DFT results

Crystal & System & Theory & Remark & Base-10 logarithm of the forward rate per unoccupied site in s⁻¹, from the gas at 1 Torr, 25 °C & Base-10 logarithm of the forward rate per unoccupied site in s⁻¹, from the gas at 1 Torr, 250 °C & Base-10 logarithm of the forward rate per unoccupied site in s⁻¹, from the gas at 1 Torr, 600 °C & log10 of the rate constant (s⁻¹) from the adsorbed state at 25 °C & log10 of the rate constant (s⁻¹) from the adsorbed state at 250 °C \\
\hline
H-terminated Si(111) with one H per top-layer Si atom & etch step (*Si)SiF3 + HCl(g) → *SiH + SiClF3(g) (HCl breaking the last Si-Si back bond; once the site has reacted with 2 HF), cell area 1.15 nm² & transition-state theory on ωB97M-V//r2SCAN+rVV10 & r2SCAN+rVV10 missed its lab check on barriers; a higher saddle may lie on the way; other bonds change too & -26.1 & -13.5 & -6.7 & -19.9 & -6.1 \\